We ran r²SCAN with the coupling to phonons on Y₂TcH₆ (Fm-3m) and found that its electronic specific heat coefficient γ calculated with r2SCAN is 37.92 mJ/(mol K²).

When LiNb₂Se₄ (P-3m1) is calculated with r²SCAN with the coupling to phonons, the electronic specific heat coefficient γ calculated with r2SCAN is 15.18 mJ/(mol K²).

When Y₂AlSi₃ (Imm2) is calculated with r²SCAN with the coupling to phonons, the electronic specific heat coefficient γ calculated with r2SCAN is 8.23 mJ/(mol K²).

When Cu₂TlGa₅ (P4/nmm) is calculated with r²SCAN with the coupling to phonons, the electronic specific heat coefficient γ calculated with r2SCAN is 10.31 mJ/(mol K²).

When LiRh3H8 (Pm-3m) is calculated with r²SCAN with the coupling to phonons, the electronic specific heat coefficient γ calculated with r2SCAN is 22.96 mJ/(mol K²).

We ran r²SCAN with the coupling to phonons on BaTaO3 (Pm-3m) and found that its electronic specific heat coefficient γ calculated with r2SCAN is 3.32 mJ/(mol K²).

When SrPtAl (P4/nmm) is calculated with r²SCAN with the coupling to phonons, the electronic specific heat coefficient γ calculated with r2SCAN is 6.09 mJ/(mol K²).

When β′-AgZn is calculated with r²SCAN with the coupling to phonons, the electronic specific heat coefficient γ calculated with r2SCAN is 1.54 mJ/(mol K²).

We ran r²SCAN with the coupling to phonons on LaTh₂ (P-3m1) and found that its electronic specific heat coefficient γ calculated with r2SCAN is 23.23 mJ/(mol K²).

When Sc3PbC (Pm-3m) is calculated with r²SCAN with the coupling to phonons, the electronic specific heat coefficient γ calculated with r2SCAN is 7.12 mJ/(mol K²).

When Nb₂BeGe (P2₁/m) is calculated with r²SCAN with the coupling to phonons, the electronic specific heat coefficient γ calculated with r2SCAN is 2.50 mJ/(mol K²).

When RaBaPt₂ (P-6m2) is calculated with r²SCAN with the coupling to phonons, the electronic specific heat coefficient γ calculated with r2SCAN is 2.10 mJ/(mol K²).

When Nb4CoZn (P4/mcc) is calculated with r²SCAN with the coupling to phonons, the electronic specific heat coefficient γ calculated with r2SCAN is 19.81 mJ/(mol K²).

When Rb₂Nb₄O₅F₂ (I4/mmm) is calculated with r²SCAN with the coupling to phonons, the electronic specific heat coefficient γ calculated with r2SCAN is 5.69 mJ/(mol K²).

When PtTl2 (I4/mcm) is calculated with r²SCAN with the coupling to phonons, the electronic specific heat coefficient γ calculated with r2SCAN is 4.73 mJ/(mol K²).

We ran r²SCAN with the coupling to phonons on BaCd2Ge2 (I4/mmm) and found that its electronic specific heat coefficient γ calculated with r2SCAN is 2.90 mJ/(mol K²).

When TiCu₂P (Cmcm) is calculated with r²SCAN with the coupling to phonons, the electronic specific heat coefficient γ calculated with r2SCAN is 8.48 mJ/(mol K²).

When Li₂HgPb (Fm-3m) is calculated with r²SCAN with the coupling to phonons, the electronic specific heat coefficient γ calculated with r2SCAN is 6.03 mJ/(mol K²).

When SrPtCd (Pnma) is calculated with r²SCAN with the coupling to phonons, the electronic specific heat coefficient γ calculated with r2SCAN is 2.94 mJ/(mol K²).

When Sr₂RhH₆ (Fm-3m) is calculated with r²SCAN with the coupling to phonons, the electronic specific heat coefficient γ calculated with r2SCAN is 3.75 mJ/(mol K²).

We ran r²SCAN with the coupling to phonons on LaCd₃ (Fm-3m) and found that its electronic specific heat coefficient γ calculated with r2SCAN is 5.33 mJ/(mol K²).

When NiAs-type lanthanum monoiodide is calculated with r²SCAN with the coupling to phonons, the electronic specific heat coefficient γ calculated with r2SCAN is 2.60 mJ/(mol K²).

We ran r²SCAN with the coupling to phonons on Ba4HgGa (P4/mmm) and found that its electronic specific heat coefficient γ calculated with r2SCAN is 13.29 mJ/(mol K²).

We ran r²SCAN with the coupling to phonons on Sc₂PbC (P6₃/mmc) and found that its electronic specific heat coefficient γ calculated with r2SCAN is 7.35 mJ/(mol K²).